Calculated properties

We ran LAK on MgTaAu<sub>2</sub> [P4/mmm, No. 123] (keeping the MgTaIr<sub>2</sub> lattice) and found that its DOS within ~0.2 eV of E<sub>F</sub> is 0.511 states/eV per atom and its mean Fermi speed is 7.129 10⁵ m/s. When VMoSi [Ima2] is calculated with TM, the DOS within ~0.2 eV of E<sub>F</sub> is 0.905 states/eV per atom. When LaNi<sub>2</sub>P<sub>2</sub> [I4/mmm, No. 139] (+1% equibiaxial strain in (001)) is calculated with HSEsol+SOC, the DOS within ~0.2 eV of E<sub>F</sub> is 0.284 states/eV per atom. We ran hybrid DFT (HSE06) on MgHf2Au3 [P4/mmm] (at 7.5 GPa) and found that its DOS within ~0.2 eV of E<sub>F</sub> is 0.577 states/eV per atom. We ran DFT (r2SCAN) on TiV<sub>2</sub>Sn [Ama2, No. 40] and found that its DOS within ~0.2 eV of E<sub>F</sub> is 1.592 states/eV per atom. We ran hybrid DFT (HSE06) on Pd<sub>2</sub>Cu [P6<sub>3</sub>/mmc, No. 194] and found that its DOS within ~0.2 eV of E<sub>F</sub> is 0.681 states/eV per atom. When SrMo2Si2C [P4/mmm] is calculated with hybrid DFT (HSE06), the DOS within ~0.2 eV of E<sub>F</sub> is 0.267 states/eV per atom, the VRH shear modulus G is 112.9 GPa, the polycrystalline Young's modulus (Hill) is 272.8 GPa, the single-crystal elastic constant C11 is 384.9 GPa, the single-crystal elastic constant C12 is 79.87 GPa and the single-crystal elastic constant C13 is 68.00 GPa. We ran DFT (r2SCAN) on MgPt<sub>2</sub>In [Pmm2, No. 25] and found that its DOS within ~0.2 eV of E<sub>F</sub> is 0.254 states/eV per atom and its mean Fermi speed is 10.97 10⁵ m/s. When RuIr<sub>2</sub>Si<sub>2</sub> [P-3m1, No. 164] is calculated with r2SCAN+rVV10, the DOS within ~0.2 eV of E<sub>F</sub> is 0.514 states/eV per atom. When CaIr<sub>2</sub>Ge<sub>2</sub> [I4/mmm, No. 139] is calculated with PBEsol+SOC, the DOS within ~0.2 eV of E<sub>F</sub> is 0.286 states/eV per atom. We ran DFT (r2SCAN) on SrNiMnZn [R3m, No. 160] and found that its DOS within ~0.2 eV of E<sub>F</sub> is 0.641 states/eV per atom, its mean Fermi speed is 3.738 10⁵ m/s, its DOS spin polarization near E<sub>F</sub> is -39.72 % and its largest local spin magnetic moment μ<sub>spin</sub> is 3.958 μB. We ran DFT (r2SCAN) on Mn3Co4Si [I4/mmm] and found that its DOS within ~0.2 eV of E<sub>F</sub> is 0.515 states/eV per atom, its DOS spin polarization near E<sub>F</sub> is 94.01 % and its largest local spin magnetic moment μ<sub>spin</sub> is 3.185 μB. We ran PBEsol+SOC on Cu3AgIn [Cm] and found that its DOS within ~0.2 eV of E<sub>F</sub> is 0.289 states/eV per atom. We ran hybrid DFT (HSE06) on delta-WN and found that its DOS within ~0.2 eV of E<sub>F</sub> is 0.425 states/eV per atom and its mean Fermi speed is 8.492 10⁵ m/s. When Hf<sub>2</sub>Zr<sub>3</sub>Zn [P4/mmm, No. 123] is calculated with DFT (r2SCAN), the DOS within ~0.2 eV of E<sub>F</sub> is 1.176 states/eV per atom, the ħω_p (directional average) is 4.209 eV, the ω<sub>p</sub> (basal plane) is 4.569 eV, the bare c-axis plasma frequency ω<sub>p</sub>,c is 3.375 eV, the ρ × λ (directional average) is 10.31 10⁻¹⁶ Ω m² and the in-plane ρλ product is 8.530 10⁻¹⁶ Ω m². We ran rev-vdW-DF2 on Mo2CoB2 [Immm] (-0.5% biaxial strain in the (001) plane) and found that its DOS within ~0.2 eV of E<sub>F</sub> is 0.538 states/eV per atom. We ran r2SCAN+SOC on SnGe<sub>3</sub> [R-3m, No. 166] ([11-20] axis strained uniaxially by +2%) and found that its DOS within ~0.2 eV of E<sub>F</sub> is 0.035 states/eV per atom. We ran DFT (PBEsol) on AsTe<sub>2</sub> [P-3m1, No. 164] and found that its DOS within ~0.2 eV of E<sub>F</sub> is 0.623 states/eV per atom, its mean Fermi speed is 9.921 10⁵ m/s, its ħω_p (directional average) is 9.471 eV, its ω<sub>p</sub> (basal plane) is 9.017 eV, its bare c-axis plasma frequency ω<sub>p</sub>,c is 10.32 eV and its ρ × λ (directional average) is 7.168 10⁻¹⁶ Ω m². We ran hybrid DFT (HSE06) on TaW<sub>4</sub>Mo [Cmm2, No. 35] and found that its DOS within ~0.2 eV of E<sub>F</sub> is 0.318 states/eV per atom. When TiSTe [C2/m, No. 12] is calculated with vdW-DF2, the DOS within ~0.2 eV of E<sub>F</sub> is 0.367 states/eV per atom. We ran DFT (PBEsol) on LaPtGe<sub>3</sub> [I4mm, No. 107] ([001] axis strained uniaxially by +1.5%) and found that its DOS within ~0.2 eV of E<sub>F</sub> is 0.271 states/eV per atom, its E<sub>strained</sub> − E<sub>unstrained</sub> is 1.587 meV/atom and its σ<sub>uniaxial</sub> (tensile > 0) is 1.594 GPa. When Pd<sub>2</sub>Zn<sub>3</sub> [R-3m, No. 166] is calculated with r2SCAN+SOC, the DOS within ~0.2 eV of E<sub>F</sub> is 0.195 states/eV per atom. We ran DFT (PBEsol) on PdNiGa2 [P4/mmm] and found that its DOS within ~0.2 eV of E<sub>F</sub> is 0.439 states/eV per atom, its mean Fermi speed is 6.677 10⁵ m/s, its VRH shear modulus G is 39.59 GPa, its polycrystalline Young's modulus (Hill) is 110.0 GPa, its single-crystal elastic constant C11 is 192.3 GPa and its single-crystal elastic constant C12 is 149.0 GPa. When La<sub>2</sub>Ru<sub>2</sub>GeSi [P4mm, No. 99] (at 8 gigapascals) is calculated with DFT (LDA), the DOS within ~0.2 eV of E<sub>F</sub> is 0.740 states/eV per atom. We ran hybrid DFT (HSE06) on Mo<sub>3</sub>AlNi<sub>2</sub> [P3m1, No. 156] and found that its DOS within ~0.2 eV of E<sub>F</sub> is 0.579 states/eV per atom. When ZrTiSe<sub>4</sub> [P2/m, No. 10] ([010] axis strained uniaxially by -3%) is calculated with r2SCAN+D3(BJ), the DOS within ~0.2 eV of E<sub>F</sub> is 0.125 states/eV per atom, the E<sub>strained</sub> − E<sub>unstrained</sub> is 7.692 meV/atom and the σ<sub>uniaxial</sub> (tensile > 0) is -3.448 GPa. When Hf2S [P63/mmc] (+1.5% biaxial strain in the (0001) plane, other dimensions held) is calculated with rSCAN, the DOS within ~0.2 eV of E<sub>F</sub> is 0.398 states/eV per atom, the E<sub>strained</sub> − E<sub>unstrained</sub> is 7.180 meV/atom and the avg. in-plane stress (+ = tension) is 4.343 GPa. When β-Sn [I4<sub>1</sub>/amd, No. 141] ([100] axis strained uniaxially by -3.6%) is calculated with TPSS, the DOS within ~0.2 eV of E<sub>F</sub> is 0.479 states/eV per atom, the mean Fermi speed is 12.92 10⁵ m/s and the σ<sub>uniaxial</sub> (tensile > 0) is -0.100 GPa. When YMo<sub>5</sub> [P4/mmm, No. 123] is calculated with DFT (LDA), the DOS within ~0.2 eV of E<sub>F</sub> is 0.811 states/eV per atom. We ran PBEsol+SOC on Pt<sub>3</sub>Ni<sub>2</sub>Au [P4/mmm, No. 123] (at 10 gigapascals) and found that its DOS within ~0.2 eV of E<sub>F</sub> is 1.315 states/eV per atom, its largest local spin magnetic moment μ<sub>spin</sub> is 0.508 μB and its largest single-atom μ<sub>orb</sub> (magnitude) is 0.062 μB. When Si<sub>3</sub>C [P-4m2, No. 115] ((001) in-plane biaxial strain of +1.6%, no out-of-plane cell relaxation) is calculated with DFT (LDA), the DOS within ~0.2 eV of E<sub>F</sub> is 0.106 states/eV per atom. We ran DFT (r2SCAN) on Ti<sub>2</sub>FeSn<sub>3</sub> [Cmmm, No. 65] (remark: not the ground state; doubtful) and found that its DOS within ~0.2 eV of E<sub>F</sub> is 0.647 states/eV per atom, its DOS spin polarization near E<sub>F</sub> is 4.64 %, its VRH shear modulus G is 43.43 GPa, its polycrystalline Young's modulus (Hill) is 111.1 GPa, its largest local spin magnetic moment μ<sub>spin</sub> is 2.765 μB and its Poisson's ratio ν<sub>H</sub> in the Hill approximation is 0.279.